{"formula": "monoclinic magnesium metavanadate (10-1)/hexagonal cadmium selenide (10-10) interface", "xc": "r2SCAN+rVV10", "work of separation [J/m^2]": 0.319, "shortest distance across the interface [Å]": 2.37, "interface dipole [eV]": -0.300}
{"formula": "F-43m AlP(110) on P213 ZrOS(100), fit 2", "xc": "r2SCAN+rVV10", "work of separation [J/m^2]": 1.41, "shortest distance across the interface [Å]": 1.87}
{"formula": "trigonal Mg3Nb6O11(11-20)/cubic barium stannate (110) interface, lattice match 2", "xc": "r2SCAN+rVV10", "work of separation [J/m^2]": 2.69, "shortest distance across the interface [Å]": 2.05, "interface dipole [eV]": -0.674}
{"formula": "hexagonal scandium diboride (10-11)/hexagonal SrAg5(10-10) interface", "xc": "r2SCAN+rVV10", "work of separation [J/m^2]": 1.84, "shortest distance across the interface [Å]": 2.24, "CPD [eV]": -0.319}
{"formula": "cubic sodium(110)/orthorhombic AlInN2(010) [wurtzite (10-10)] interface", "xc": "r2SCAN+rVV10", "remark": "this method failed a lab check: work of separation", "work of separation [J/m^2]": 1.37}
{"formula": "cubic VIr3(111)/trigonal tantalum hemicarbide (0001) interface", "xc": "r2SCAN+rVV10", "work of separation [J/m^2]": 6.22, "shortest distance across the interface [Å]": 2.52, "CPD [eV]": 0.435}
{"formula": "Im-3m Fe(110) on P-3m1 Co2AlSi2(0001), fit 2", "xc": "r2SCAN+rVV10", "work of separation [J/m^2]": 3.93, "shortest distance across the interface [Å]": 2.24, "CPD [eV]": 0.00359}
{"formula": "cubic magnesium scandium sulfide (100)/tetragonal CaGeN2(001) interface", "xc": "r2SCAN+rVV10", "work of separation [J/m^2]": 2.49, "shortest distance across the interface [Å]": 1.96, "interface dipole [eV]": 2.74}
{"formula": "cubic sodium(110)/cubic copper(100) interface, lattice match 3", "xc": "r2SCAN+rVV10", "work of separation [J/m^2]": 1.32, "shortest distance across the interface [Å]": 2.64, "CPD [eV]": -1.73}
{"formula": "TiAl(101) on Al-ended Ti2AlC(0001) (211 MAX structure)", "xc": "r2SCAN+rVV10", "work of separation [J/m^2]": 3.05, "W_adh (upper limit 2 × metal surface energy) [J/m^2]": 3.05, "contact angle [°]": 60.8, "interlayer distance at the interface [Å]": 2.35}
{"formula": "cubic palladium(111)/monoclinic CaGa4O7(100) interface", "xc": "r2SCAN+rVV10", "remark": "this method failed a lab check: work of separation", "work of separation [J/m^2]": 1.80}
{"formula": "cubic silver(111)/tetragonal zinc diphosphide (001) interface", "xc": "r2SCAN+rVV10", "remark": "this method failed a lab check: work of separation", "work of separation [J/m^2]": 1.15}